1. bilayer 1T-SnS2 with antiparallel AbC–CbA stacking order, under -2% biaxial strain, stacking listed bottom to top, anions in uppercase: r2SCAN+rVV10 (remark: not checked against measurements) energy referenced to the AbC AcB stacking order 67.51 meV per unit cell, perpendicular distance between facing atomic planes of neighbouring layers 3.757 Å
2. S-on-W substitutional defect in unsupported monolayer 2H-WS2 subjected to 2% equibiaxial compression: r2SCAN+rVV10 + SOC (remark: such values missed their lab check) (0/+1) thermodynamic transition level above the valence band edge -0.12 eV, (0/+1) thermodynamic transition level below the conduction band edge 1.88 eV, Fermi-level position of the +1/0 charge-state transition, with the vacuum level as zero -5.78 eV, (-1/0) thermodynamic transition level above the valence band edge 1.18 eV, (-1/0) thermodynamic transition level below the conduction band edge 0.58 eV, Fermi-level position of the 0/-1 charge-state transition, with the vacuum level as zero -4.47 eV
3. gas-phase dissociative ionization e⁻ + Ir(EtCp)2 → Ir(EtCp) + EtCp⁺ + 2 e⁻: B2GP-PLYP-D3(BJ)//ωB97X-D3(BJ) (remark: not checked against measurements; a ground state's spin is unsure) thermochemical reaction threshold ΔE(0 K) 12.74 eV
4. Cl-covered Si(001)-2×1, reaction Ge2H6(g) + Cl* → GeH3* + GeH3Cl(g) (exchange with a surface group; the two bonds swap partners) at a surface Ge atom next to Si, 2.36 nm² cell: rev-vdW-DF2//r2SCAN+rVV10 (remark: not checked against measurements; a lower path may exist) activation energy from the adsorbed state 1.96 eV, apparent barrier referenced to separated reactants 1.74 eV, Ea,rev (from adsorbed products) 1.88 eV